With r2SCAN, we obtain for an O vacancy near the interface of amorphous Al2O3 on bixbyite In2O3(001) (0.0 Å into the bixbyite In2O3 from interface 1, total charge +1, reaction: H in the O vacancy → the vacancy + H on a nearby anion) (remark: one path at one site in one model; the products have a lower arrangement; not checked against measurements) a reverse reaction barrier of 1.04 eV and an E_FS − E_IS of 0.89 eV.
With PBE0-D3(BJ) on r²SCAN+rVV10 geometries, we obtain for one triplet O2 molecule in silicon oxycarbide (amorphous, 9 at% C, 0 at% H, model formula Si42C10O64) (at one cell's bottleneck, in a ring of 9 Si and 9 O atoms, centred 2.45 Å from the nearest atom of the undisturbed glass, closest contact O to O 2.53 Å) (remark: not checked against measurements; the glass is a bond-switching model; the search can miss sites where the gas takes an electron or reacts) a permeation energy barrier ΔE_perm (top of the easiest pathway through the glass, with the free gas as zero) of 0.20 eV and an E_a for diffusion (highest transition state on the easiest route through the glass vs. the most stable site) of 0.40 eV.
With r2SCAN, we obtain for the 13 non-hydroxyl O atoms (those within 4 Å of the defect) at interstitial H (charge -1; as a hydroxyl; nearest metals Ga at 2.3 Å, Ga at 2.5 Å, In at 2.7 Å, Ga at 2.9 Å and In at 3.1 Å) in a-InGaO (In:Ga = 1:2) (remark: not checked against measurements; a learned potential made the glass; metals trap two of the electrons, and in HSE06 such forms are almost never as stable as charge +1; without the cell's charged background, about 0.2 eV higher per unit of positive charge) an average initial-state O 1s core-level binding energy shift relative to the same atoms in the defect-free structure of -0.03 eV.
Calculations on an O atom (bonded to 2 In, 1 Ga and 1 Zn; 3.86 Å from the defect) at interstitial H (charge -1; as a hydroxyl; nearest metals Zn at 2.5 Å, Ga at 2.7 Å, In at 2.9 Å, Ga at 3.3 Å and Ga at 3.6 Å) in low-density a-InGaZnO4 model with ρ = 5.24 g·cm⁻³ with r2SCAN (remark: such values missed their lab check; a learned potential made the glass; metals trap two of the electrons, and in HSE06 such forms are almost never as stable as charge +1; includes a lasting rearrangement of the glass) yield a nuclear quadrupole coupling constant C_Q of ¹⁷O of -3.15 MHz and a quadrupolar asymmetry parameter η_Q of 0.57.
With LAK with a full core hole on r²SCAN geometries, we obtain for the mean spectrum of 32 random O atoms in amorphous In-Ga oxide (In:Ga = 1:1) (defect-free, 1 eV broadening, energy scale calibrated to ZnO's measured peak) (remark: not checked against measurements; a learned potential made the glass) a X-ray absorption cross-section σ at O K-edge peak 1 of 2 of 0.89 Mb and a σ_abs at O K-edge peak 2 of 2 of 0.74 Mb.
Calculations on the reaction HCl(g) → HCl(surface, split or whole) on Si0.5Ge0.5(100)-(2×1), one H per dimer atom, with 0.8 HCl nm⁻² adsorbed (1.23 nm² cell) with RPA@PBEsol//r²SCAN+rVV10 (remark: r2SCAN+rVV10 missed its lab check on metals; a rebuilt layer, which a real surface needn't reach; one random arrangement of the alloy) yield an integral reaction energy at this coverage, averaged from zero coverage of -0.83 eV.
Calculations on interstitial lithium (Li_i) diffusion in cubic AlAs (path: the lowest for long-range travel, charge +1) with r2SCAN (remark: not checked against measurements) yield a migration barrier at a hydrostatic volumetric strain of -1.5% of 0.708 eV, a migration barrier at a hydrostatic volumetric strain of +1.5% of 0.676 eV, a migration energy at -2% biaxial strain in the (001) plane for the most favorable orientation of 0.710 eV, a migration energy at +2% biaxial strain in the (001) plane for the most favorable orientation of 0.665 eV, a lowest migration barrier over all orientations with uniaxial stress along [110] giving -1% strain of 0.688 eV and a lowest migration barrier over all orientations with uniaxial stress along [110] giving +1% strain of 0.678 eV.
With PBEsol, we obtain for PdBaSi (P2_13, cubic) (r2SCAN structure) a Sharvin conductance per unit area through the (001) plane of 0.155 ×10¹⁵ S/m², a Sharvin conductance per unit area through the (110) plane of 0.160 ×10¹⁵ S/m² and a Sharvin conductance per unit area through the (111) plane of 0.162 ×10¹⁵ S/m².